Computed values

formula, space group, case, method, workfunction [eV]
(1 0 0)-oriented tetragonal TiWCu surface, P4/nmm, terminated by TiWCu over TiWCu, r²SCAN, 3.94
(0 1 0)-oriented orthorhombic Pt7Zn12 surface, Pbam, terminated by PtZn over Zn, r²SCAN, 4.58
BiMnO3, Pnma, "(010) surface, ending in O over Mn", r²SCAN, 4.42
(1 1 0)-oriented monoclinic LaCoC2 surface, Cc, terminated by La over Co, r²SCAN, 1.96
Sr4Rh2CuZn, P-6m2, "(0001) surface, ending in Sr over RhCu", r2SCAN+rVV10, 2.76
Zr2Al3, Fdd2, "(111) surface, ending in ZrAl over Zr", r²SCAN, 3.94
(1 0 0)-oriented cubic Mn4Al13Si4 surface, F-43m, "terminated by half a layer of Al over 2 Si, 2 Mn and Al", r²SCAN, 4.60
(1 0 1)-oriented orthorhombic Tb2Ni2Zn surface, Immm, terminated by half a layer of Zn over Tb, r²SCAN, 2.98
(1 0 1)-oriented tetragonal Ti2CrPt surface, P4/mmm, terminated by Ti over Pt, r²SCAN, 3.82
(10-11)-oriented rhombohedral SrCu2Ga surface, R-3m, terminated by half a layer of Ga over Cu, r²SCAN, 3.81
Ca5As3, P63/mcm, "(10-11) surface, ending in half a plane of Ca over As", r2SCAN+rVV10, 3.13
LaRu3B2, P6/mmm, "(10-10) surface, ending in half a plane of LaRu over B", r²SCAN, 2.56